transition-state theory on rev-vdW-DF2//r2SCAN+rVV10 predicts that the reaction MoO2Cl2 → MoOCl2* + O* at a full inhibitor layer of butylphosphonic acid (bound by BuPO3H2 → PC4H10O3* + ½ H2; 5.7 per nm²) on clean Ru(0001) surface (supercell area 1.57 nm², p_gas = 10 Pa) (remark: not checked against measurements; an inhibitor lifts off the surface, over an unknown barrier; from a constrained structure, not a true saddle; includes a rearrangement of the surface; other bonds change too; the adsorbed precursor is ionized, so this holds only at about one per cell; the inhibitors move aside, over an unknown barrier; the reference layer relaxed to a lower form; the top may be a constrained point on the way into the layer; with estimated vibrations) has a log10 of the rate constant of the reaction from the adsorbed state in s⁻¹ (400 °C) of -3.5.
r2SCAN-D4//ωB97X-D3(BJ) predicts that the removal of NH3 from gaseous Fe(CO)4(NH3) to leave Fe(CO)4 (remark: not checked against measurements; the double hybrid and the other functionals disagree; a ground state's spin is unsure) has a bond dissociation energy at 0 K of 1.13 eV.